First-principles data

HISS predicts that SnSe2 (space group P21, monoclinic) has a theoretical smallest direct gap of 2.326 eV. Experimentally, SnSe2 (phase not stated) has a smallest direct gap of 1.97 eV (single crystal, 77 K, allowed direct transitions, n-type, optical absorption).
PET-OMat-S (machine-learned potential) gives Y3LuAl4 (space group Im-3m, cubic) a volume of 22.9 Å³ per atom.
PET-MAD-S 1.6 (machine-learned potential) gives HfNi2Si2 (space group I4/mmm, tetragonal) (pressurized to 15 GPa) (remark: without LO-TO splitting) a highest zone-center phonon of 593 cm⁻¹.
AM05 predicts that NaScS2 (space group R3m, rhombohedral) has a formation energy of -1.84 eV per atom.